{"compound": "trigonal Te", "space_group": "P3121", "system": "Br on Te's site", "method": "DD-RSH-CAM", "minimum Br–Te interatomic distance in charge state +1 [Å]": 2.90, "off-center displacement of Br (charge state +1) [Å]": 0.53, "minimum Br–Te interatomic distance in charge state 0 [Å]": 2.73, "off-center displacement of Br (charge state 0) [Å]": 0.49, "minimum Br–Te interatomic distance in charge state -1 [Å]": 2.68, "off-center displacement of Br (charge state -1) [Å]": 0.62}